r²SCAN run on InGaZnO4 (amorphous, quench rate = 3 K/ps), Zn atom (bonded to 5 O at 1.91 to 2.49 Å), defect-free, quenched sample 5 (remark: such values missed their lab check; a learned potential made the glass) finished: ⁶⁷Zn quadrupolar coupling constant C_Q = 24.2 MHz, quadrupolar asymmetry = 0.24